DFT results

compound, space group, functional, remark, conduction-band effective mass [mₑ]
NaIn3Sb2Te2, P-4m2, HLE17, -, 0.07
ordered CdBeS1.5Se0.5, "Pmm2, No. 25", r²SCAN, -, 0.23
CsInS2, I-4m2, LDA, -, 0.23
Ag2CdSiSTe3, "Cm, No. 8", PBEsol+U, -, 0.08
MgBeSi2As4, "I-4, No. 82", GLLB-SC, -, 0.39
YSc2Ga2N5, R-3m, r²SCAN+D3(BJ), -, 0.43
Y2GeBr2, "R-3m, No. 166", MS2, doubtful: the gap is so narrow that the bands may be inverted, 0.30
Pb7CdTe8, Pmmm, GGA-PBEsol, -, 0.16
Ba2Sr4ZrO8, "I4/mmm, No. 139", r²SCAN+D3(BJ), -, 0.58
Bi2STeBr2, P3m1, LDA, -, 1.42
ordered Si0.25Ge0.75SSe, "P1, No. 1", rVV10, -, 0.90
ordered ZnSnS1.5Se0.5, "Cm, No. 8", r²SCAN, doubtful: it relaxed to a cell whose proportions differ from the given one's by over 8%, 0.91
aluminum orthovanadate (AlVO4), "F-43m, No. 216", GGA-PBEsol, -, 3.32
ordered YTlTe0.5S1.5, "Cm, No. 8", GGA-PBEsol, -, 1.07
Li4CuPBrCl, "Imm2, No. 44", r²SCAN, -, 0.55
ordered LiSrP0.5As0.5, "P-6m2, No. 187", GGA-PBEsol, -, 0.41